PET-OMat-S+D3(BJ) (machine-learned potential) run on LiMgSb (P63mc) finished: elastic constant C44 = 14.76 GPa, Poisson's ratio (Hill average) = 0.328, longitudinal speed of sound in a polycrystal = 3.830 km/s, transverse speed of sound in a polycrystal = 1.936 km/s, elastic Debye temperature = 227.9 K
PET-MAD-S 1.6 (machine-learned potential) run on Ta2CdC (P63/mmc) finished: elastic constant C44 = 84.91 GPa, Poisson's ratio (Hill average) = 0.282, longitudinal speed of sound in a polycrystal = 4.739 km/s, transverse speed of sound in a polycrystal = 2.613 km/s, elastic Debye temperature = 349.5 K
SevenNet-0 (machine-learned potential) run on CoNiCuAl3 (P3m1) finished: elastic constant C44 = 20.89 GPa, Poisson's ratio (Hill average) = 0.413, longitudinal speed of sound in a polycrystal = 5.656 km/s, transverse speed of sound in a polycrystal = 2.176 km/s, elastic Debye temperature = 318.9 K
PET-OMAD-S (machine-learned potential) run on BaAu2In2 (I4/mmm) finished: elastic constant C44 = 22.90 GPa, Poisson's ratio (Hill average) = 0.376, longitudinal speed of sound in a polycrystal = 2.872 km/s, transverse speed of sound in a polycrystal = 1.279 km/s, elastic Debye temperature = 146.0 K
SevenNet-0 (machine-learned potential) run on Pb6MgSe7 (I4/mmm) finished: elastic constant C44 = 11.02 GPa, Poisson's ratio (Hill average) = 0.286, longitudinal speed of sound in a polycrystal = 2.996 km/s, transverse speed of sound in a polycrystal = 1.640 km/s, elastic Debye temperature = 177.2 K
PET-OMat-S (machine-learned potential) run on CaIrGe3 (I4mm) finished: elastic constant C44 = 24.48 GPa, Poisson's ratio (Hill average) = 0.383, longitudinal speed of sound in a polycrystal = 3.954 km/s, transverse speed of sound in a polycrystal = 1.724 km/s, elastic Debye temperature = 213.3 K
PET-OMat-S (machine-learned potential) run on YRh3Sn2 (P6mm) finished: elastic constant C44 = 52.58 GPa, Poisson's ratio (Hill average) = 0.282, longitudinal speed of sound in a polycrystal = 4.828 km/s, transverse speed of sound in a polycrystal = 2.659 km/s, elastic Debye temperature = 324.5 K
Stillinger-Weber (force field) run on Cd4STe3 (I-42m) finished: elastic constant C44 = 27.39 GPa, highest zone-centre vibration of the computed cell = 334.8 cm⁻¹, Poisson's ratio (Hill average) = 0.284, longitudinal speed of sound in a polycrystal = 3.695 km/s, transverse speed of sound in a polycrystal = 2.029 km/s, elastic Debye temperature = 213.2 K
GFN1-xTB (tight binding) run on Pb5HgSe3Te3 (P3m1) (remark: doubtful: the cell is unstable against strain in DFT) finished: elastic constant C44 = 86.61 GPa, Poisson's ratio (Hill average) = 0.300, longitudinal speed of sound in a polycrystal = 3.940 km/s, transverse speed of sound in a polycrystal = 2.106 km/s, elastic Debye temperature = 232.1 K
SevenNet-l3i5 (machine-learned potential) run on Ga5In2As4Sb3 (R3m) finished: elastic constant C44 = 18.39 GPa, Poisson's ratio (Hill average) = 0.297, Vickers hardness (empirical estimate) = 3.039 GPa, longitudinal speed of sound in a polycrystal = 3.638 km/s, transverse speed of sound in a polycrystal = 1.954 km/s, elastic Debye temperature = 214.0 K
MACE-MPA-0 (machine-learned potential) run on TaZn2Sb (I-4m2) finished: elastic constant C44 = 71.68 GPa, Poisson's ratio (Hill average) = 0.322, longitudinal speed of sound in a polycrystal = 4.518 km/s, transverse speed of sound in a polycrystal = 2.314 km/s, elastic Debye temperature = 300.6 K
Stillinger-Weber (force field) run on Hg5S4Se (R3m) finished: elastic constant C44 = 20.71 GPa, Poisson's ratio (Hill average) = 0.342, longitudinal speed of sound in a polycrystal = 3.492 km/s, transverse speed of sound in a polycrystal = 1.713 km/s, elastic Debye temperature = 194.1 K
PET-MAD-S 1.6 (machine-learned potential) run on RuCuAl4 (P4/mcc) (remark: doubtful) finished: elastic constant C44 = 51.58 GPa, Poisson's ratio (Hill average) = 0.269, longitudinal speed of sound in a polycrystal = 6.580 km/s, transverse speed of sound in a polycrystal = 3.701 km/s, elastic Debye temperature = 482.2 K
PET-OMAD-S (machine-learned potential) run on CdMg5S5Se (P3m1) finished: elastic constant C44 = 13.03 GPa, Poisson's ratio (Hill average) = 0.370, longitudinal speed of sound in a polycrystal = 5.198 km/s, transverse speed of sound in a polycrystal = 2.358 km/s, elastic Debye temperature = 276.5 K
DFT-HSE06 run on Fe3MgSn2 (P6/mmm) (remark: doubtful) finished: elastic constant C44 = 30.36 GPa, Poisson's ratio (Hill average) = 0.244, longitudinal speed of sound in a polycrystal = 4.565 km/s, transverse speed of sound in a polycrystal = 2.655 km/s, elastic Debye temperature = 328.3 K
MACE-MPA-0 (machine-learned potential) run on Mg3Cu2Se5 (R-3m) finished: elastic constant C44 = 19.06 GPa, Poisson's ratio (Hill average) = 0.382, longitudinal speed of sound in a polycrystal = 4.212 km/s, transverse speed of sound in a polycrystal = 1.838 km/s, elastic Debye temperature = 229.5 K
DFT-PBEsol run on CsCl-type RhAl finished: elastic constant C44 = 120.1 GPa, Poisson's ratio (Hill average) = 0.297, longitudinal speed of sound in a polycrystal = 6.496 km/s, transverse speed of sound in a polycrystal = 3.493 km/s, elastic Debye temperature = 492.1 K
MACE-MPA-0 (machine-learned potential) run on Mg2TaPt3 (P4/mmm) finished: elastic constant C44 = 92.11 GPa, Poisson's ratio (Hill average) = 0.295, longitudinal speed of sound in a polycrystal = 4.181 km/s, transverse speed of sound in a polycrystal = 2.255 km/s, elastic Debye temperature = 297.1 K
MACE-MPA-0 (machine-learned potential) run on Y2Sc3AgSe8 (R3m) finished: elastic constant C44 = 8.82 GPa, Poisson's ratio (Hill average) = 0.402, longitudinal speed of sound in a polycrystal = 3.798 km/s, transverse speed of sound in a polycrystal = 1.541 km/s, elastic Debye temperature = 172.3 K
DFT (LDA) run on KZnSb (P4/nmm) finished: elastic constant C44 = 10.87 GPa, Poisson's ratio (Hill average) = 0.289, longitudinal speed of sound in a polycrystal = 3.282 km/s, transverse speed of sound in a polycrystal = 1.788 km/s, elastic Debye temperature = 199.4 K
SevenNet-l3i5 (machine-learned potential) run on MgPdO3 (P6322) finished: elastic constant C44 = 30.03 GPa, Poisson's ratio (Hill average) = 0.306, longitudinal speed of sound in a polycrystal = 5.604 km/s, transverse speed of sound in a polycrystal = 2.961 km/s, elastic Debye temperature = 435.8 K
PET-OMat-S+D3(BJ) (machine-learned potential) run on Bi2S2Se (R-3m) finished: elastic constant C44 = 17.86 GPa, Poisson's ratio (Hill average) = 0.282
PET-OMAD-S (machine-learned potential) run on RuPdZn2 (P4/mmm) finished: elastic constant C44 = 108.4 GPa, Poisson's ratio (Hill average) = 0.342, longitudinal speed of sound in a polycrystal = 4.983 km/s, transverse speed of sound in a polycrystal = 2.445 km/s, elastic Debye temperature = 344.5 K
PET-MAD-S 1.6 (machine-learned potential) run on FrTl2NbSe4 (I-42m) finished: elastic constant C44 = 2.68 GPa, highest zone-centre vibration of the computed cell = 313.0 cm⁻¹, Poisson's ratio (Hill average) = 0.346
PET-OMat-S (machine-learned potential) run on FeCu2Al4 (I4/mmm) finished: elastic constant C44 = 75.42 GPa, Poisson's ratio (Hill average) = 0.249, longitudinal speed of sound in a polycrystal = 6.289 km/s, transverse speed of sound in a polycrystal = 3.635 km/s, elastic Debye temperature = 497.2 K
PET-OMat-S (machine-learned potential) run on Li2BaBiP (I4mm) finished: elastic constant C44 = 26.75 GPa, Poisson's ratio (Hill average) = 0.156, longitudinal speed of sound in a polycrystal = 3.861 km/s, transverse speed of sound in a polycrystal = 2.465 km/s, elastic Debye temperature = 276.2 K
PET-OMAD-S (machine-learned potential) run on CaScSe2 (P4/mmm) finished: elastic constant C44 = 29.13 GPa, Poisson's ratio (Hill average) = 0.253, longitudinal speed of sound in a polycrystal = 5.204 km/s, transverse speed of sound in a polycrystal = 2.992 km/s, elastic Debye temperature = 353.4 K
MACE-MPA-0 (machine-learned potential) run on Ti2Au2C (R-3m) finished: elastic constant C44 = 38.25 GPa, Poisson's ratio (Hill average) = 0.348, longitudinal speed of sound in a polycrystal = 3.973 km/s, transverse speed of sound in a polycrystal = 1.919 km/s, elastic Debye temperature = 260.4 K
MACE-MPA-0 (machine-learned potential) run on Ga2SiS (I-42d) finished: elastic constant C44 = 31.03 GPa, highest zone-centre vibration of the computed cell = 311.4 cm⁻¹, Poisson's ratio (Hill average) = 0.311, longitudinal speed of sound in a polycrystal = 5.122 km/s, transverse speed of sound in a polycrystal = 2.682 km/s, elastic Debye temperature = 319.3 K
PET-OMat-S (machine-learned potential) run on ZrTa3Nb4 (P4/mmm) finished: elastic constant C44 = 11.25 GPa, Poisson's ratio (Hill average) = 0.450, longitudinal speed of sound in a polycrystal = 3.995 km/s, transverse speed of sound in a polycrystal = 1.210 km/s, elastic Debye temperature = 154.6 K
PET-OMat-S (machine-learned potential) run on Cs5CuO2Te (P4/mmm) finished: elastic constant C44 = 5.36 GPa, Poisson's ratio (Hill average) = 0.316, longitudinal speed of sound in a polycrystal = 2.508 km/s, transverse speed of sound in a polycrystal = 1.301 km/s, elastic Debye temperature = 127.6 K
MACE-MPA-0 (machine-learned potential) run on WTi2VC4 (R3m) finished: elastic constant C44 = 228.4 GPa, Poisson's ratio (Hill average) = 0.247, longitudinal speed of sound in a polycrystal = 8.501 km/s, transverse speed of sound in a polycrystal = 4.925 km/s, elastic Debye temperature = 757.8 K